{"formula": "clean α-Al2O3(0001) surface", "case": "ordered monolayer of the carboxylic acid C7HF5O2 (R-COOH → RCOO* + H*, R = pentafluorophenyl, H* on a surface anion)", "xc": "BEEF-vdW on rev-vdW-DF2 geometries", "remark": "not checked against measurements; a small difference, which magnifies errors", "reaction energy ΔE_r per molecule inserted into the monolayer (from 2.56 to 3.41 molecules/nm², negative if downhill) [eV]": -3.1}
{"formula": "a-In-Zn-O (cation ratio In:Zn = 1:5)", "case": "O atom (of a hydroxyl; neighbours Zn at 1.97 Å (which has 5 O), Zn at 2.05 Å (5 O), Zn at 2.09 Å (5 O); H at 0.969 Å; 0.97 Å from the defect) at interstitial H (charge +1; as a hydroxyl; nearest metals Zn at 2.4 Å, Zn at 2.5 Å, Zn at 2.5 Å, Zn at 2.6 Å and Zn at 2.6 Å)", "xc": "LAK on r²SCAN geometries", "remark": "such values missed their lab check; a learned potential made the glass; includes a lasting rearrangement of the glass", "¹⁷O NMR quadrupolar coupling parameter C_Q [MHz]": -6.93, "quadrupolar asymmetry": 0.11}
{"formula": "(2×1)-reconstructed Ge(100) surface with each dimer atom capped by a single H", "case": "etch step (*Ge)2(*GeH)Ge(OH) + HF(g) → (*Ge)(*GeH)GeF(OH) + *GeH (HF breaking the Ge-Ge back bond), 1.28 nm² cell", "xc": "transition-state theory on rev-vdW-DF2//r²SCAN+rVV10", "remark": "r2SCAN+rVV10 missed its lab check on barriers", "base-10 logarithm of the reaction rate in s⁻¹ per unoccupied site, starting from the gaseous reactant at 1 Torr and 25 °C": -14.9, "base-10 logarithm of the reaction rate in s⁻¹ per unoccupied site, starting from the gaseous reactant at 1 Torr and 250 °C": -7.5, "base-10 logarithm of the reaction rate in s⁻¹ per unoccupied site, starting from the gaseous reactant at 1 Torr and 600 °C": -3.5, "common logarithm of the rate coefficient in s⁻¹ for crossing the barrier from the adsorbed state at 25 °C": -14.8, "common logarithm of the rate coefficient in s⁻¹ for crossing the barrier from the adsorbed state at 250 °C": -3.2, "common logarithm of the rate coefficient in s⁻¹ for crossing the barrier from the adsorbed state at 600 °C": 3.1}
{"formula": "surface reaction CH3OH_ads → CH2OH_ads + H_ads on Mo(110) with 2.9 × 10¹⁴ cm⁻² of preadsorbed (CH3)3CN", "case": "1.75 nm² cell", "xc": "r²SCAN+rVV10//rev-vdW-DF2", "remark": "the same calculation in rev-vdW-DF2 missed its lab check on clean surfaces' barriers; the clean surface's cell may differ in width", "difference in gas-referenced transition-state energy between the covered and clean surfaces (covered − clean) [eV]": 0.54}
{"formula": "clean Rh(111)", "case": "surface Rh atom (bonded to 9 Rh, and to C and Ru of the adsorbate; 0.2 Å above the adsorbate-free surface's top heavy atom) beside intact adsorbed Ru(EtCp)2, coverage 1.01 per nm²", "xc": "r²SCAN+rVV10", "remark": "partly dissociated, with a bond stretched by over 18%", "shortest Rh–Rh bond length [Å]": 2.66, "longest Rh–Rh bond length [Å]": 2.80, "substrate–adsorbate bond distance d(Rh–C) [Å]": 2.07, "substrate–adsorbate bond distance d(Rh–Ru) [Å]": 2.68}
{"formula": "AlGa7As8", "sg": "F-43m", "case": "Ti(Al) center, an ordered alloy", "xc": "DD-RSH-CAM", "remark": "spin-orbit coupling matters here, and is left out; less sure for a partly filled d or f shell; this method missed its lab check", "transition level ε(+1/0) measured from the VBM [eV]": 0.21, "transition level ε(+1/0) measured down from the CBM [eV]": 1.50, "transition level ε(0/-1) measured from the VBM [eV]": 1.23, "transition level ε(0/-1) measured down from the CBM [eV]": 0.48}
{"formula": "nitrogen on the oxygen site with added hydrogen near the interface of a-HfO2 on a-InGaZn4O7", "case": "2.7 Å into the amorphous InGaZn4O7 from interface 1", "xc": "HSE", "remark": "one site in one model; the passivant doesn't stay bonded at the defect; its depth differs with its charge", "total spin magnetic moment (q = +4) [μB]": 0.00}
{"formula": "Li/Zr co-substituted wurtzite GaN with cation-site fractions of 8.33% Li and 16.7% Zr", "case": "stress-free, one quasi-random Ga36Zr8Li4N48 cell", "xc": "GGA-PBEsol", "remark": "not checked against measurements", "kt2 (electromechanical coupling) [%]": 9.7}
{"formula": "the gas-phase protolysis Sc(N(CH3)2)3 + N2H4 → Sc(N(CH3)2)2(NH2NH) + HN(CH3)2", "xc": "transition-state theory with Eckart tunneling on PW6B95-D3(BJ)//ωB97X-D3(BJ)", "remark": "the same calculation in ωB97M-V missed its lab check on rates; in ωB97M-V at 300 °C it's limited by collisions, so only an upper bound; overstated, as the saddle lies below the reactants", "log10 of the bimolecular rate constant in cm³/(molecule·s) at 100 °C (high-pressure limit)": -9.4, "log10 of the bimolecular rate constant in cm³/(molecule·s) at 200 °C (high-pressure limit)": -9.3, "log10 of the bimolecular rate constant in cm³/(molecule·s) at 300 °C (high-pressure limit)": -9.4, "log10 of the bimolecular rate constant in cm³/(molecule·s) at 400 °C (high-pressure limit)": -9.6}
{"formula": "vacancy of Sn beside an adatom of H in free-standing monolayer 1T-SnS2", "xc": "r²SCAN+rVV10", "remark": "not checked against measurements", "neutral formation energy with elemental references H2 gas and α-tin [eV]": 3.88}
{"formula": "the reaction Si3H8* → SiH3SiHSiH3* + H* on Si-terminated NbSi2(10-12) precovered with 9.1 Cl per nm²", "case": "1.53 nm² cell", "xc": "harmonic transition-state theory on r²SCAN+rVV10//rev-vdW-DF2", "remark": "the same calculation in rev-vdW-DF2 missed its lab check on clean surfaces' barriers; the surface itself rearranges; the layer rearranges into a lower form than its reference; the layer rearranges into a higher form than its reference, and a lower one may exist; the layer has a lower arrangement that the search missed; the barrier may be too high, as the path starts above the reactants' lowest state; the search may have missed a lower arrangement of the layer; may include a further rebuilding of the surface", "log10 of the site-normalized backward rate constant in s⁻¹ at unit coverages, 300 °C": -3.8}
{"formula": "superlattice of alternating (111) layers of rock-salt MgO and ZnO", "case": "2 and 2 cation planes in turn, stress-free, space group R-3m, pseudocubic axes a ≤ b ≤ c, single domain at 0 K and fixed strain", "xc": "GGA-PBEsol", "remark": "not checked against measurements; r2SCAN+rVV10 misses the rise in permittivity seen in real (Be,Mg)O films", "lowest principal static k-value": 14.7, "intermediate principal static relative permittivity": 17.6, "maximum static dielectric eigenvalue ε_max": 17.6}
{"formula": "a-In-Ga-O (cation ratio In:Ga = 3:1)", "case": "hydroxyl's O at interstitial H (charge +1)", "xc": "r²SCAN with half a core hole", "remark": "such values missed their lab check; a learned potential made the glass; some sites aren't minima in HSE06; some sites include a lasting rearrangement of the glass", "O K-edge XAS centroid shift std. dev. (1σ, 33 sites) [eV]": 0.22, "change in centroid energy of an atom's O K-edge absorption on introducing the defect, averaged over the 9 sites with a first coordination shell of 2 In and 1 Ga [eV]": 1.35, "per-atom defect-induced shift of the O K-edge centroid, averaged over the 17 O sites coordinated by 3 In [eV]": 1.53, "change in centroid energy of an atom's O K-edge absorption on introducing the defect, averaged over the 3 sites with a first coordination shell of 1 In and 1 Ga [eV]": 1.27}
{"formula": "Aurivillius-phase SrBi2Ta2O9", "sg": "Cmc21", "case": "Li on Sr's site", "xc": "HSE", "nearest-neighbour Li–O distance, charge state +1 [Å]": 2.14, "Li displacement from the ideal lattice site, charge state +1 [Å]": 0.45, "nearest-neighbour Li–O distance, charge state -1 [Å]": 2.05, "Li displacement from the ideal lattice site, charge state -1 [Å]": 0.68}
{"formula": "amorphous SiO2 surface model (OH coverage = 4.1 nm⁻²)", "case": "band of the bend of OH bonded to Hf and Si (mixed with the Si-O stretch of OH bonded to Si; one mode per cell) at the reacting site before the step O-H* + O-Hf(OMe)3* → (O)2Hf(OMe)2* + MeOH (earlier: Hf(OMe)4 monomer binds at O-H and loses OMe as MeOH), 1.5 nm² cell", "xc": "r²SCAN+rVV10", "remark": "not checked against measurements; one small patch, and a learned potential made the glass", "surface-normal component of the infrared intensity per cell [km/mol]": 31}
{"formula": "HfF4(-111)", "case": "reaction Hf(acac)2* + F* + Hacac(g) → Hf(acac)3* + HF(g) at a top Hf atom (originally bonded to 6 F), 1.78 nm² cell", "xc": "rev-vdW-DF2//r²SCAN+rVV10", "remark": "not checked against measurements; a state may be metastable", "energy change on ligand uptake [eV]": 0.69}
{"formula": "oxidative-addition intermediate in the homogeneous gas reaction between CoCl2 and N2H4 that produces Co(NH2)2Cl2", "case": "quartet, with both the old and the new bonds", "xc": "r²SCAN-D4//ωB97X-D3(BJ)", "remark": "not checked against measurements", "relative enthalpy at 298 K (vs. separated reactants) [kJ mol⁻¹]": -119.4}
{"formula": "adsorbed nickel cluster of 5 atoms on clean RuO2(110)", "case": "lowest form found, unreacted with the surface", "xc": "GGA-PBEsol", "remark": "the same calculation in r2SCAN+rVV10 missed its lab check; the slab's magnetism may be an artefact", "excess energy per atom relative to the bulk metal [eV]": 0.98, "mean adsorption energy per atom relative to free atoms (positive = exothermic) [eV]": 4.48}
{"formula": "a-In-Zn-O (cation ratio In:Zn = 1:2)", "case": "Zn atom (bonded to 4 O; 3.99 Å from the defect) at an O vacancy holding one H (charge +1; as H on metal; the missing O was bonded to 2 In and 1 Zn; nearest metals Zn at 1.8 Å, In at 2.0 Å, In at 2.3 Å, In at 3.2 Å and Zn at 3.5 Å)", "xc": "LAK on r²SCAN geometries", "remark": "such values missed their lab check; a learned potential made the glass", "zinc-67 quadrupolar coupling C_Q [MHz]": -23.2}
{"formula": "aqueous-phase oxidative attack of H2SO5 on the Ge–Ge bond of a GeH(GeH3)(OH)-GeH3 cluster representing germanium", "case": "3 further explicit waters, etchant at 1 mol/L, its parts already together, multistep oxidation", "xc": "ωB97M-V/SMD//B3LYP-D4", "remark": "this method missed its lab check; in ωB97M-V/SMD it lies below a neighboring minimum, so is no barrier from that side", "relative free energy of the second transition structure (H transfer) at 25 °C, with the sum of the isolated reactants set to zero [kJ mol⁻¹]": 15.4}
{"formula": "Si dangling bond (Si_3≡Si•) with added O near the HfSiO4/Si(001) interface", "case": "0.6 Å into the Si from interface 2, the lower (001) face of Si against HfSiO4", "xc": "r²SCAN", "remark": "one site in one model; one charge is only metastable; a lower structure may be missing; the passivant also bonds to other atoms; the defect moves or rebonds away from this site; includes a wider rearrangement of the stack; the same calculation in HSE06 missed its lab check", "(0/-1) charge transition level above the Si VBM [eV]": -0.55}
{"formula": "the gas-phase protolysis MoI4 + (CH3)3CNH2 → Mo((CH3)3CNH)I3 + HI", "xc": "transition-state theory with Eckart tunneling on r²SCAN-D4//ωB97X-D3(BJ)", "remark": "the same calculation in ωB97M-V missed its lab check on rates", "log10 of the bimolecular rate constant in cm³/(molecule·s) at 100 °C (high-pressure limit)": -19.8, "log10 of the bimolecular rate constant in cm³/(molecule·s) at 200 °C (high-pressure limit)": -18.8, "log10 of the bimolecular rate constant in cm³/(molecule·s) at 300 °C (high-pressure limit)": -18.1, "log10 of the bimolecular rate constant in cm³/(molecule·s) at 400 °C (high-pressure limit)": -17.6}
{"formula": "oxidation by aqueous ClO⁻ of the Ge–Ge bond in germanium modeled as a GeH(GeH3)2–GeH3 cluster", "case": "3 further explicit waters, etchant at 1 mol/L, one-step oxidation", "xc": "ωB97M-V/SMD//B3LYP-D4", "remark": "this method missed its lab check; the change with temperature is unreliable; only the oxidant's O transfer was searched, and its Cl transfer may be much faster; ωB97M-V's barriers for Ge and SiGe are far above those from measured etch rates", "Gibbs energy of activation at 80 °C taken as the largest increase from the reactants or any preceding minimum [kJ mol⁻¹]": 134.0, "base-10 logarithm of the per-bond Eyring rate in s⁻¹ at 80 °C and an etchant concentration of 1 mol L⁻¹": -7.0}
{"formula": "Si-I", "case": "(Pd(Si) + H(i)) complex, in its lowest form at each charge", "xc": "HSE", "remark": "it may have changed its form", "formation energy shift for q = +1 at E_F = E_V under -2% in-plane biaxial strain on (001), energetically preferred orientation [meV]": -66}
{"formula": "InGaZnO4 quenched into the amorphous state at 270 K ps⁻¹", "case": "O atom (of a hydroxyl; neighbours Zn at 1.97 Å (which has 4 O), Zn at 2.06 Å (4 O), Ga at 2.10 Å (5 O); H at 0.984 Å; 0.98 Å from the defect) at interstitial H (charge +1; as a hydroxyl; nearest metals Zn at 2.3 Å, Zn at 2.5 Å, Ga at 2.7 Å, Ga at 3.0 Å and In at 3.0 Å), 1 eV broadening, energy scale calibrated to ZnO's measured peak", "xc": "r²SCAN with a full core hole", "remark": "not checked against measurements; a learned potential made the glass", "O K-edge absorption intensity at the top of peak 1 of 2 (as a cross section) [Mb]": 1.32, "maximum cross-section σ_max of O K-edge absorption peak 2 of 2 [Mb]": 1.05}
{"formula": "ferroelectric Pca2_1 Hf0.5Zr0.5O2(001) film sandwiched between Ti-terminated TiN(111) electrodes under short-circuit conditions", "case": "8 cation planes thick, ordered alloy, rock-salt TiN strained to fit the film, single domain, polarization counted from cubic fluorite, with Si in place of all the outermost cations at its top interface, polarized away from the top interface", "xc": "r²SCAN+rVV10", "remark": "not checked against measurements; an interface reacted; the film became distorted at an interface", "out-of-plane polarization ratio P_mid-film/P_bulk [%]": 79}
{"formula": "O_i point defect near the interface of a-ZrO2 on a-Al2O3", "case": "5.3 Å into the amorphous ZrO2 from interface 1, bonded to 1 O + 2 Zr at charge +2, bonded to 3 Zr at charge -2", "xc": "HSE", "remark": "one site in one model", "total spin magnetic moment (q = 0) [μB]": 0.00, "O–O bond length, the shortest bond of the O atom, in charge state 0 [Å]": 1.402, "IAO atomic charge of O for the defect in charge state 0 [e]": -0.40}
{"formula": "fluorinated (-111) facet of m-HfO2 (θ_F = 18.3 nm⁻²)", "case": "surface F atom (bonded to 2 Hf; 2.6 Å below the adsorbate-free surface's top heavy atom; one of 3 alike) beside intact adsorbed Sn(NMe2)4, coverage 0.76 per nm²", "xc": "r²SCAN on r²SCAN+rVV10 geometries", "remark": "the surface is metastable, as it has a lower form; a bond of the surface opens", "ground-state QTAIM charge of F [e]": -0.75, "Bader charge of F with the core hole (hole charge included) [e]": -0.01, "range of initial-state F 1s core-level shifts among like atoms (max − min) [eV]": 0.12}
{"formula": "zinc-blende SiGe", "sg": "F-43m", "case": "Re on Si's site, an ordered alloy, charge +1, spin 1, about Td symmetry", "xc": "r²SCAN on HSE06 geometries", "spin population summed over all Ge atoms [electrons]": -0.04, "spin population summed over all Re atoms [electrons]": 1.74, "spin population summed over all Si atoms [electrons]": 0.29}
{"formula": "the aqueous cleavage of the Sn-N bond of SnF3-NHSn(OH)3 (a cluster model of the oxidised surface of a nitride of Sn) by H3PO4", "case": "3 further explicit waters, etchant at 1 mol/L, a path on which the metal first binds the new group", "xc": "LC-ωPBE-D3(BJ)/SMD//B3LYP-D4", "remark": "this method missed its lab check; the change with temperature is unreliable; the metal has fewer neighbors than in many solids, so may react far more easily than its film; the metal may hold too few waters; ωB97M-V's barriers on metals are below measured ones; forms with a further bridge, which can be much lower, were left out", "base-10 logarithm of the per-bond Eyring rate in s⁻¹ at 80 °C and an etchant concentration of 1 mol L⁻¹": -1.8, "base-10 logarithm of the per-bond Eyring rate in s⁻¹ at 160 °C and an etchant concentration of 1 mol L⁻¹": 0.8}
{"formula": "vacant Al site close to the coherent, pseudomorphic Al0.25Ga0.75N/GaN(0001) interface", "case": "1.6 Å into the Al0.25Ga0.75N from interface 1, the Ga face, (0001), of GaN against Al0.25Ga0.75N, at a site bonded to 4 N", "xc": "HISS", "remark": "one site in one model; a metastable level in HSE06; a broken-symmetry spin state; the same calculation in HSE06 missed its lab check", "E(+1/0) − E_V, with E_V of GaN [eV]": 1.47}
{"formula": "amorphous InGaZnO_x (In/Ga/Zn molar ratio 2/1/3)", "case": "O atom (bonded to 1 In, 1 Ga and 2 Zn; 3.87 Å from the defect) at interstitial H (charge -1; as a hydroxyl; nearest metals Zn at 2.4 Å, Ga at 2.4 Å, In at 2.6 Å, In at 2.8 Å and Zn at 3.0 Å)", "xc": "HSE06 on r²SCAN geometries", "remark": "such values missed their lab check; a learned potential made the glass; metals trap two of the electrons, and in HSE06 such forms are almost never as stable as charge +1", "¹⁷O NMR quadrupolar coupling parameter C_Q [MHz]": -2.18}